compound, symmetry, system, theory, theoretical band gap [eV]
Zr3Si5C8, P3m1, +1% uniaxial strain along [0001], r²SCAN, 1.00